DFT results

Cd2SeTe in P3m1, (11-20)-oriented surface, 4.5 Å film by r2SCAN -> electron affinity 3.46 eV
AlSb in F-43m, (110) surface, 6.5 Å film by LAK -> electron affinity 4.96 eV [observed: electron affinity 3.65 eV (single crystal, (110) face, photoelectric threshold minus gap)]
ZnCdSe2 in Pmc2_1, (010)-oriented surface, 14.4 Å film by PBEsol -> electron affinity 4.33 eV
ZrHfSeS5 in Pm, atomically thin sheet, 2 layers by r2SCAN+rVV10 (remark: doubtful) -> electron affinity 4.99 eV
Al2AsBi in R3m, (11-20) surface, 4.2 Å film by r2SCAN -> electron affinity 3.52 eV
SnGeSeTe in R3m, (010) surface, 8.4 Å film by PW91 -> electron affinity 4.13 eV
quartz (SiO2) in P3_221, (0001)-oriented surface, 5.5 Å film by PBE0@PBE -> electron affinity 3.85 eV [observed: SiO2 (amorphous): electron affinity 0.9 eV (298 K)]
MnCl3 in P3212, sheet, 1 layer by rVV10 (remark: not the ground state) -> electron affinity 6.16 eV
CdO, (110)-cut slab, about 9 Å thick, with Mg for the outermost Cd by HSE06@PBE -> electron affinity 4.38 eV
MoS2, atomically thin sheet by PBE -> electron affinity 4.28 eV
Al2GaPAs2 in P3m1, (11-20)-oriented surface, 7.9 Å film by PBEsol -> electron affinity 4.30 eV
GeO2 in Pa-3, (001)-oriented surface, 4.8 Å film by PBE -> electron affinity 6.30 eV
Sb2Se3, atomically thin sheet by HSE06@PBE -> electron affinity 4.64 eV
ZrO2 in P42/nmc, (100) surface, 9.1 Å film by PBE0@PBE -> electron affinity 1.13 eV [observed: ZrO2 (phase not stated): electron affinity 2.07 eV]
niningerite (MgS), (001)-oriented surface, 10.4 Å film by PBEsol -> electron affinity 2.76 eV
SbPO4 in P2_1/m, atomically thin sheet, 2 layers by PBEsol+D3(BJ) -> electron affinity 2.26 eV
Ga3As2Sb in Imm2, (100) surface, 8.3 Å film by PBE -> electron affinity 3.75 eV
LiAg3Cl4 in C2/m, (100) surface, 12.8 Å film by PBE -> electron affinity 4.32 eV
Na4SnS4 in P-421c, (001) surface, 10.5 Å film by WC -> electron affinity 3.64 eV
ZnO, (110)-cut slab, about 9 Å thick, with Mg for the outermost Zn by HSEsol -> electron affinity 3.11 eV
Al2GaP2As in Imm2, (100)-oriented surface, 11.7 Å film by HSE06@PBE -> electron affinity 4.08 eV
AlSc2N3, (10-10)-cut slab, about 8 Å thick ({211} on the underlying cubic axes) by r2SCAN+rVV10 -> electron affinity 3.03 eV
SnPbO2 in P4/nmm, atomically thin sheet, 2 layers by LDA -> electron affinity 3.91 eV
neighborite (MgNaF3), (100)-oriented surface, 8.2 Å film by r2SCAN -> electron affinity 1.75 eV